Simulation summary

Crystal, Symmetry, System, Method, Remark, Result
Hf2ZrSe6, P-31m, "sheet, 4 layers", PBE+D3(BJ), -, electron affinity 5.2 eV
Mg₃BeO₄, #8, -, r2SCAN, -, mean electron mass 0.39 m_e
BiSbSeTe2, -, sheet, HSE06, -, electron affinity 4.4 eV
CdHgS₂(112̄0) slab, #160, 6.3 Å thin film, PBE, -, surface energy 0.3 J/m2
MgSc₄CdAl₂, #166, "Al(Cd)⁰ center, 32-atom host supercell", LDA, -, mean outward shift of the defect site's first shell of neighbours -0.034 Å; largest shift of a host atom 0.035 Å
SnSb₂Se₂Te₂, #160, "Li(Sn) center, on 1 of 4 sublattice sites", vdW-DF-C09, doubtful: it includes the strain energy of another functional's geometry, substitution energy -0.7 eV
ZrTi₄N₅(110) slab, #139, 4.3 Å thin film, LDA, -, mean distance to the nearest neighbour 2.044 Å; distance between the film's outermost nuclei 2.204 Å; shortest distance between two atoms 2.014 Å
ZrO2, P42/nmc, "(100) surface, 5.4 Å film", PBEsol, -, ionization energy 4.7 eV
Ti2GeSi3, C2, "(100) surface, 6.3 Å film", PBEsol, -, work function 4.3 eV
WMoGe2Si2, Cmmm, "(010) surface, 16.2 Å film", PET-MAD-S 1.6 (machine-learned potential), -, surface energy 1.6 J/m2
titanium monosilicide, -, "(001)-oriented film, roughly 10 Å in thickness, outermost Si sites occupied by Pt", PBE, -, mean distance to the nearest neighbour 2.486 Å; height between the outermost atoms 9.185 Å; distance from a replaced site to the nearest atom of the rest of the film 2.439 Å
nickel trialuminide, #166, -, PET-OMat-S (machine-learned potential), -, volume 14 Å³/atom